Computed values

Within G₀W₀@r2SCAN + r2SCAN relaxation energies, the point defect Au_Zr in triclinic ordered Hf0.5Zr0.5O2 (space group P-1) (ordered alloy) (remark: spin-orbit coupling matters here, and is left out; less sure for a partly filled d or f shell; the host's gap may be too narrow; not converged with the cell's size; not checked against measurements) is found to have a transition level above valence band (-1/-2) of 3.25 eV and a transition level above valence band (-2/-3) of 3.78 eV.
Within DFT (r2SCAN), an excess Co atom in non-crystalline Si2N2O (most stable site in each amorphous cell, cell-averaged) (remark: not checked against measurements; a learned potential made the glass; the guest binds to a flaw of the glass in some cells) is found to have a transition level above valence band (+2/+1) of 0.48 eV, a transition level above valence band (+1/0) of 1.49 eV and a transition level above valence band (0/-1) of 2.57 eV.
Within DD-RSH-CAM + a hydrogenic model with r2SCAN's band mass, the point defect K_i in magnesium oxide (remark: a lower state may be missing; the host's gap may be too wide; this method missed its lab check) is found to have a transition level above valence band (+1/0) of 8.47 eV and a transition level below conduction band (+1/0) of 0.05 eV.
Within G₀W₀@r2SCAN + r2SCAN relaxation energies, the point defect P_F in rhombohedral yttrium oxyfluoride (remark: the host's gap may be too narrow; not converged with the cell's size; not checked against measurements) is found to have a transition level above valence band (+2/0) of 3.97 eV.
Pb-for-S substitution in a freestanding 2H-phase WS2 monolayer was studied in r2SCAN+rVV10+SOC (remark: such values missed their lab check), where its transition level above valence band (+2/+1) equals -0.93 eV, its transition level below conduction band (+2/+1) equals 2.64 eV, its transition level relative to the vacuum level (+2/+1) equals -6.65 eV, its transition level above valence band (+1/0) equals 0.08 eV, its transition level below conduction band (+1/0) equals 1.63 eV and its transition level relative to the vacuum level (+1/0) equals -5.64 eV.
Interstitial Si in α-Al2O3 (space group R-3c) was studied in hybrid DFT (HSE06) (remark: a lower state may be missing; the host's gap may be too narrow; this method missed its lab check), where its transition level above valence band (+4/+3) equals 4.14 eV, its transition level below conduction band (+4/+3) equals 3.97 eV, its transition level above valence band (+3/+2) equals 4.44 eV, its transition level below conduction band (+3/+2) equals 3.67 eV, its transition level above valence band (+2/0) equals 5.96 eV and its transition level below conduction band (+2/0) equals 2.15 eV.
Within hybrid DFT (HSE06), the point defect Rh_Ge in germanium (remark: an unsure finite-size correction; spin-orbit coupling matters here, and is left out; less sure for a partly filled d or f shell; a charge may not be stable; this method missed its lab check) is found to have a transition level above valence band (+1/0) of 0.09 eV and a transition level below conduction band (+1/0) of 0.67 eV.
Within DFT (r2SCAN), the point defect Ir_Si in 4H-silicon carbide (space group P63mc) (Si_h site, net magnetic moment 1 μB when the charge is 0 and 2 μB when it is -1) (remark: this method missed its lab check) is found to have a transition level above valence band (0/-1) of 1.98 eV and a transition level below conduction band (0/-1) of 0.63 eV.
Tc on Hf's site in monoclinic HfO2 (space group P21/c) (net spin 1 μB at charge -4 and 0 μB at charge -5) was studied in DFT (r2SCAN) (remark: one charge is never the lowest (negative U); an unsure charge correction; this method missed its lab check), where its transition level above valence band (-4/-5) equals 4.17 eV and its transition level below conduction band (-4/-5) equals 0.41 eV.
Within DD-RSH-CAM + a hydrogenic model with r2SCAN's band mass, the point defect Hf_Sb in rhombohedral antimony telluride (space group R-3m) (remark: an unsure finite-size correction; spin-orbit coupling matters here, and is left out; less sure for a partly filled d or f shell; this method missed its lab check) is found to have a transition level above valence band (+1/0) of 0.28 eV and a transition level below conduction band (+1/0) of 0.00 eV.
The point defect As_i in C-type scandium oxide was studied in hybrid DFT (HSE06) (remark: a lower state may be missing; the host's gap may be too narrow; this method missed its lab check), where its transition level above valence band (+3/+1) equals 2.84 eV and its transition level below conduction band (+3/+1) equals 2.87 eV.
The point defect As_O in wurtzite beryllium oxide was studied in hybrid DFT (HSE06) (remark: the host's gap may be too narrow; not checked against measurements), where its transition level above valence band (+3/+2) equals 2.19 eV, its transition level below conduction band (+3/+2) equals 7.37 eV, its transition level above valence band (+2/+1) equals 2.89 eV, its transition level below conduction band (+2/+1) equals 6.68 eV, its transition level above valence band (+1/0) equals 3.63 eV and its transition level below conduction band (+1/0) equals 5.93 eV.